diffusion of the interstitial C along the coincidence interface of IrAl(110) with O-terminated α-quartz SiO2(0001), coincidence-site match of 10:6 surface cells, θ = 0°, SiO2 strain 1.4%, -0.6% by r²SCAN (remark: this method missed its lab check; an idealized interface) -> segregation energy relative to the same defect in bulk IrAl (negative = favourable) -4.98 eV
diffusion of the pair of substitutional Ru and a vacancy on Al sites along the Σ5 (310)[001] symmetric tilt grain boundary in CsCl-type IrAl by r²SCAN (remark: not checked against measurements; not relaxed in its magnetic state) -> segregation energy relative to the same defect in bulk IrAl (negative = favourable) -0.92 eV